Calculated properties

clean (100) facet of the cubic polymorph of TaN (distorted structure), surface Ta atom (bonded to 5 N, and to F of the adsorbate; 0.5 Å below the adsorbate-free surface's top heavy atom) beside reacted HF (split into F (on Ta) and H (on Ta)), adsorption density 0.65 nm⁻²
functional: r²SCAN+rVV10
remark: the thin slab distorts; the surface is metastable, as it has a lower form; other products may be lower
shortest Ta-N bond distance: 2.19 angstrom
longest Ta–N bond length: 2.34 angstrom
substrate–adsorbate bond distance d(Ta–F): 1.90 angstrom